Relaxed structures from a DFT study of these cases, among others:
- the reaction 1/2 S2(g) → S(surface) on initially bare Al(111), after adsorbing 1.2 S per nm²
- the reaction S(g) → S(surface) on initially bare Al(111), after adsorbing 1.2 S per nm²
- the reaction H2S(g) → S(surface) + H2(g) on initially bare Al(111), after adsorbing 1.2 S per nm²
- the removal of one surface atom as Al(g) on initially bare Al(111), after adsorbing 1.2 S per nm²
- the removal of one surface atom as Al(g) on bare Al(111)
- the reaction 1/2 S2(g) → S(surface) on initially bare Al(111), after adsorbing 3.6 S per nm²
- the reaction S(g) → S(surface) on initially bare Al(111), after adsorbing 3.6 S per nm²
- the reaction H2S(g) → S(surface) + H2(g) on initially bare Al(111), after adsorbing 3.6 S per nm²

They can include metastable forms and reference structures, such as a clean host or a free molecule. Learned potentials proposed many of the starting structures, and made any amorphous part.

The surface at one coverage (Al60S4), relaxed in r2SCAN+rVV10 with the first 24 atoms held:
64
Lattice="9.7696 0 0 -4.8848 8.4608 0 0 0 29" pbc="T T F"
Al 3.256 0 2
Al 8.141 0 2
Al 0.814 1.41 2
Al 5.699 1.41 2
Al -1.628 2.82 2
Al 3.256 2.82 2
Al 0.814 4.23 2
Al 5.699 4.23 2
Al -1.628 5.641 2
Al 3.256 5.641 2
Al -4.071 7.051 2
Al 0.814 7.051 2
Al 1.628 0 4.303
Al 6.513 0 4.303
Al -0.814 1.41 4.303
Al 4.071 1.41 4.303
Al 1.628 2.82 4.303
Al 6.513 2.82 4.303
Al -0.814 4.23 4.303
Al 4.071 4.23 4.303
Al -3.256 5.641 4.303
Al 1.628 5.641 4.303
Al -0.814 7.051 4.303
Al 4.071 7.051 4.303
Al 2.458 1.387 6.601
Al 7.336 1.434 6.598
Al -0.008 2.83 6.599
Al 4.904 2.839 6.592
Al 2.431 4.239 6.603
Al -0.035 5.646 6.644
Al 4.904 5.638 6.63
Al 2.427 7.043 6.602
Al -4.866 8.441 6.597
Al -0.011 8.453 6.6
Al -2.443 4.25 6.654
Al -2.437 7.032 6.659
Al 8.149 0.017 8.812
Al 0.815 1.415 8.838
Al 5.698 1.413 8.836
Al 3.269 2.808 8.812
Al 0.772 4.238 8.928
Al 3.306 5.642 8.902
Al 0.768 7.05 8.924
Al -1.636 2.865 8.969
Al -1.632 8.422 8.975
Al 5.73 4.259 9.06
Al -4.036 7.02 9.065
Al -1.627 5.645 9.402
Al 6.541 0.048 11.121
Al -0.781 1.394 11.149
Al 1.661 2.777 11.123
Al 1.733 5.652 11.085
Al 1.587 0.119 11.228
Al 4.106 1.432 11.153
Al 6.462 2.705 11.228
Al 4.002 4.105 11.208
Al 4.005 7.181 11.21
Al -0.679 4.122 11.577
Al -0.677 7.17 11.586
Al 6.469 5.641 11.836
S 4.389 5.641 12.905
S 7.3 3.832 13.028
S 0.476 5.639 12.957
S -2.473 7.449 13.031
